Within LDA, HfPdCuIn (space group F-43m) is found to have a formation energy of -0.50 eV per atom. Sb1 Ti1 Zn2 (space group I-4m2) (with the lattice vectors of ZrZn2Sb) was studied in HSE06, where its density of states within about 0.2 eV of the Fermi energy equals 0.402 states/eV per atom and its mean Fermi velocity ⟨v_F⟩ equals 4.807 10⁵ m/s.